Simulation summary

ilmenite-type CoTiO₃, (0001) facet, 14.0 Å slab by PBE0 → maximum local spin moment 2.599 Bohr magnetons